DFT results

Q: What does DFT-r2SCAN give for an O atom (bonded to 2 In and 2 Ga; 3.23 Å from the defect) at an O vacancy (charge +2; the missing O was bonded to 2 In and 1 Ga; nearest metals Ga at 1.8 Å, In at 2.0 Å, In at 2.5 Å, In at 3.4 Å and Zn at 3.5 Å) in amorphous oxide with a metal composition of In:Ga:Zn = 3:1:1 (remark: such values missed their lab check; a learned potential made the glass; includes a lasting rearrangement of the glass)?
A: The ¹⁷O quadrupole coupling C_Q (eQV_zz/h) is 3.98 MHz and the quadrupolar asymmetry parameter η_Q is 0.43.

Task: estimate the r²SCAN on HSE06 geometries result for S on Si's site next to Sn on Si's site in diamond cubic Si [Fd-3m] (charge +1, spin 1/2, about C3v symmetry, nucleus: Si with 4 Si at 2.36 Å, 5.86 Å from the atom with the most spin, mean of 6 alike) (remark: probably depends on the cell's size).
Answer: site spin magnetisation (Voronoi-cell integration) 0.007 electrons

Task: estimate the DFT-r2SCAN result for an antimony atom occupying a tin lattice site (Sb(Sn)) in rutile tin(IV) oxide [P42/mnm] (most stable configuration of each charge state) (remark: not checked against measurements).
Answer: minimum principal component of the elastic dipole tensor, charge state +1, Fermi level at the valence band maximum (positive for expansion) -6.0 eV, middle principal elastic dipole moment at charge +1, Fermi level at VBM (sign convention: positive expands the crystal) -3.7 eV and largest principal value of the elastic dipole tensor in charge state +1 with the Fermi level at the VBM (positive for lattice expansion) -1.2 eV

Q: What does LAK ΔSCF on r²SCAN geometries give for an O atom (bonded to 3 Hf at 2.00 to 2.15 Å; 2.8 Å from the defect's centre; 3.1 Å into the amorphous HfO2 from the electrode's outer plane) at interstitial N (0.9 Å outside the electrode's outer plane) in a stack of amorphous HfO2 between Pt(111) electrodes (remark: atoms' shifts narrowly missed their lab check; one small model of the interface; the stack has a lower, rebuilt form)?
A: The O 1s core-level shift relative to the same atom in the defect-free structure is -0.02 eV.

Q: What does HSE06//r²SCAN+rVV10 give for 4H-SiC(0001) with a full H monolayer on the surface Si atoms, after 1.0 nm⁻² of the H have been replaced by I (A = 0.98 nm² per surface cell) (remark: on the hexagonally stacked one of this polytype's two terraces; r2SCAN+rVV10 missed its lab check on level shifts)?
A: The modification-induced vacuum level shift, measured against the potential deep inside the slab is 0.15 eV.

Task: estimate the LC-ωPBE-D3(BJ)/SMD//B3LYP-D4 with no outer waters result for the aqueous conversion of [Ge(C2H2O3)(OH)3]⁻ (trigonal bipyramidal, singlet, ligand bound by 1 alcohol O and 1 carboxyl O) to [Ge(C2H3O3)(OH)4]⁻ (trigonal bipyramidal, singlet, ligand bound by 1 carboxyl O, protonated at alcohol O) (balanced by liquid water; ligand, in any protonation state: glycolate) (remark: not checked against measurements).
Answer: standard free energy change ΔG° at 25 °C 32.9 kJ/mol

Task: estimate the detailed balance with unit sticking on optB88-vdW//rev-vdW-DF2 result for Rh(EtCp)(chd) adsorbed on Rh(100) (chd: 1,3-cyclohexadiene) (remark: the same calculation in rev-vdW-DF2 missed its lab check on binding energies).
Answer: log10(k_d/s⁻¹) for desorption at 200 °C -2.4, log10(k_d/s⁻¹) for desorption at 300 °C 1.0 and log10(k_d/s⁻¹) for desorption at 400 °C 3.4

Q: What does HSE06 ΔSCF on r²SCAN+rVV10 geometries give for an F atom (bonded to W; one of 4 alike) of intact adsorbed WF6 on clean a-Al2O3 slab (adsorption density 0.90 nm⁻²) (remark: not checked against measurements; one small patch, and a learned potential made the glass; partly dissociated, with a bond stretched by over 18%; at best metastable, as a reacted form is lower; less sure, as electrons probably drifted into a level that the hole pulls down)?
A: The F 1s binding energy shift relative to F bonded to W in gas-phase WF6 is -1.68 eV.

Task: estimate the rev-vdW-DF2 result for the band of the O-H stretch of weakly hydrogen-bonded OH bonded to Ga (the lower in wavenumber of 2 such; 5 modes per cell) on (0001) surface of GaN with three quarters of the outermost gallium atoms bonded to OH and the remainder to H2O (A_cell = 1.0 nm²) (remark: the slab has an unscreened polarization field).
Answer: d_avg of the bonds involved in the stretching mode 0.981 Å

Q: What does HISS give for the carbon-lanthanum pair (C(O)–La(Hf)) in monoclinic hafnium(IV) oxide (O site surrounded by 3 Hf atoms averaging 2.08 Å away, m_tot(q = +2) = 1 μB, m_tot(q = +1) = 2 μB, q = +1 not in its ground-state configuration) (remark: it has rearranged away from the named sites; one charge is never the lowest (negative U); such values missed their lab check)?
A: The vertical emission energy for radiative electron capture at charge state +2 is 0.80 eV and the E_opt (vertical), electron photoionization to the conduction band from charge +1 is 3.06 eV.

Q: What does PBEsol on r²SCAN geometries give for molybdenum in an interstitial position (Mo(i)) in cubic RuSi (ruthenium monosilicide) [Pm-3m] (remark: not checked against measurements; it pushes an atom of Ru off its site)?
A: The solution energy of Mo relative to bulk Mo is 7.79 eV.

Task: estimate the rev-vdW-DF2 result for Al(N(CH3)3) adsorbed on Al-terminated D023-ZrAl3(110).
Answer: adsorbate net charge from Bader charge analysis 0.29 e, work function shift on adsorption at 1 adsorbate per 1.47 nm² -1.11 eV and highest-frequency harmonic mode of the adsorbate 3033 cm^-1